{"formula": "monoclinic iodine dioxide", "sg": "P21/c", "case": "scheme: MBD, parts: layers", "xc": "HSE06+TS (on r2SCAN+rVV10's structures)", "interlayer binding energy at the HSE06+TS level [meV/Å^2]": 23.8}